gallium(III) nitride, gallium-on-nitrogen antisite defect (GaN), charge -1, spin 1/2, about Cs symmetry, nucleus: Ga with 4 N at 1.92 to 1.96 Å, 4.99 Å from the atom with the most spin, mean of 2 alike | HSE06 (remark: the isotropic part lacks core polarization) | Fermi contact term for ⁶⁹Ga 35.5 MHz | b(⁶⁹Ga) (axial hf term, A∥ = a + 2b) 2.82 MHz
IGZO (P2/m), defect pair of hydrogen at an interstitial site and an oxygen interstitial (H_i–O_i), Ga and Zn ordered in rows, charge 0, spin 1/2, about C1 symmetry, nucleus: Ga with 5 O at 1.84 to 2.17 Å, 3.58 Å from the atom with the most spin | DD-PBE0 on HSE06 geometries (remark: this charge is never the stable one; the isotropic part lacks core polarization) | Fermi contact term for ⁶⁹Ga -18.8 MHz | b(⁶⁹Ga) (axial hf term, A∥ = a + 2b) 2.15 MHz